Task: estimate the r²SCAN+rVV10 result for rhombohedral Cr$_2$S$_3$ (space group R-3m).
Answer: net spin moment 0.00 μ_B/atom

Task: estimate the DFT-r2SCAN result for monoclinic Ti$_5$Zn$_2$Ga$_5$ (space group C2/m).
Answer: L* value 76, CIELAB a* 0.00, colour coordinate b* 5 and chroma C* 5

Task: estimate the r²SCAN shifted to the HSE06 gap + spin-orbit coupling result for CsICl6 (space group C2/c).
Answer: n(0) 2.23, ion-clamped dielectric constant 4.98, refractive index at a wavelength of 589 nm 2.48, static electronic birefringence 0.023, Δn at 589 nm 0.041 and Abbe number V$_d$ 4.5

Q: What does DFT-r2SCAN give for cubic MgIrPdAl (space group F-43m)?
A: The unscreened plasma frequency is 6.21 eV, the square root of the mean-square Fermi velocity is 7.94 ×10⁵ m/s and the ρ·λ is 11.3 ×10⁻¹⁶ Ω m².